Calculated properties

| compound | space group | system | functional | remark | result |
|---|---|---|---|---|---|
| GaBAs2 | P3m1 | (11-20) surface plane, t_film = 7.3 Å | hybrid DFT (HSE06) | - | electron affinity χ 3.91 eV |
| chalcopyrite ZnSnN2 | I-42d | (110) surface, 5.0 Å film | DFT (r2SCAN) | - | specific surface energy 1.73 J/m2 |
| Y2Ge3N4O3 | P-42_1m | (100) surface plane, t_film = 7.8 Å | hybrid DFT (HSE06) | - | specific surface energy 2.03 J/m2 |
| Ta6PdPt | Pm-3 | - | DFT (r2SCAN) | - | B0 231 GPa |
| Mg-Sc-Rh-In compound MgScRhIn3 | Pmma | La_Sc center, substituted fraction x = 1/4 | MS-B86bl | doubtful: it includes the strain energy of another functional's geometry | substitution energy E_sub -0.63 eV |
| Ba2SrInO (barium strontium indium oxide) | P4/mmm | - | DFT (r2SCAN) | - | electronic DOS in a window of about ±0.4 eV centered on the Fermi energy 0.618 states/eV per atom |
| ordered Mg0.4Cd0.6S | R-3m | (11-20) surface plane, t_film = 7.5 Å | SevenNet-l3i5 (machine-learned potential) | - | specific surface energy 0.60 J/m2 |
| Rb2CuAgZn2S4 | C2/m | - | DFT (PBEsol) | - | atomic volume 23.3 Å3/atom |
| W-Ru compound WRu3 | I4/mmm | (100) surface plane, t_film = 3.8 Å | DFT (r2SCAN) | - | avg. NN distance rNN 2.491 Å; extent of the slab's atomic coordinates along the surface normal 2.546 Å; minimum distance between any two atoms 2.476 Å |
| YScO3 (yttrium scandium oxide) | Imma | - | DFT (r2SCAN) | - | lattice constant a 5.605 Å; b 8.101 Å; lattice parameter c 5.509 Å |
| MnNi5 | Cmmm | (010) surface, 15.7 Å film | DFT (PBEsol) | - | net magnetic moment μ 0.95 μ_B/atom |
| UOTe | P4/nmm | neutral Te vacancy, 24-atom cell | DFT (r2SCAN) | - | net magnetic moment of the simulation cell (spin only) 18 μB; largest local magnetic moment (spin contribution) 2.280 μB |
| ordered KO3I0.5Cl0.5 | Pm | - | MACE-MPA-0 (machine-learned potential) | - | Hill-averaged shear modulus GH 7.97 GPa; isotropic Young's modulus in the Voigt–Reuss–Hill (VRH) scheme 20.46 GPa; largest normal-mode wavenumber at the simulation cell's Brillouin-zone center 902.0 1/cm; Poisson's ratio νH in the Hill approximation 0.283; vL (polycrystal) 3.095 km s⁻¹; polycrystalline transverse sound velocity 1.703 km s⁻¹ |
| Ta-Ir compound TaIr | Pmma | In_Ta center (site 1 of 2), substituted fraction x = 1/12 | DFT (r2SCAN) | - | lattice constant a 13.81 Å; b 2.872 Å; lattice parameter c 4.829 Å; mean dopant-site bond length (CN = 12) 2.846 Å; atomic volume change ΔΩ/Ω0 0.617 % |
| Nb-Mo-Pt compound NbMoPt14 | P4/mmm | V_Pt (q = 0) center (site 5 of 5), 32-atom supercell | hybrid DFT (HSE06) | - | electronic DOS in a window of about ±0.4 eV centered on the Fermi energy 0.588 states/eV per atom |
| Mg2Zn5S7 | R3m | neutral S vacancy (site 3 of 7), 42-atom cell, from the pure elements | hybrid DFT (HSE06) | doubtful: it includes the strain energy of another functional's geometry | E_f 4.08 eV |
| Ti-Nb-Mo compound Ti2Nb5Mo | I4/mmm | Ta_Nb center (8-fold site), doped with 4% tantalum | hybrid DFT (HSE06) | - | electronic DOS in a window of about ±0.4 eV centered on the Fermi energy 1.115 states/eV per atom |
| MgBeSe2 (magnesium beryllium selenide) | Cm | As_Se center (next to 1 Be), substituted fraction x = 1/24 | r2SCAN+D3(BJ)-ATM | - | net magnetic moment of the simulation cell (spin only) 1 μB; largest local magnetic moment (spin contribution) 0.298 μB |
| CaCuO2 (calcium copper oxide) | Cmmm | V_Cu (q = 0) center (10-fold site), 32-atom simulation cell, with respect to the elemental phases | hybrid DFT (HSE06) | doubtful: it includes the strain energy of another functional's geometry | E_f -0.61 eV |
| Co3Rh5Zn4B4 (cobalt rhodium zinc boride) | P1 | - | DFT (PBEsol) | - | ΔEf -0.33 eV per atom |
| VPt3S2Se6 | Pm | atomically thin sheet, 2-layer | HSE12s | - | net magnetic moment μ 0.08 μ_B/atom |
| L21 MnCo2Ge | - | Ni_Mn center, substituted fraction x = 1/8 | PET-OMat-S (machine-learned potential) | - | substitution energy E_sub 0.75 eV |
| Ta5Si3 (tantalum silicide) | Fmmm | Au_Si center (10-fold site), substituted fraction x = 1/12 | hybrid DFT (HSE06) | - | substitution energy E_sub 1.32 eV |
| Rh-In compound RhIn2 | I4/mcm | - | DFT (r2SCAN) | - | lattice constant a 6.420 Å; lattice parameter c 5.916 Å |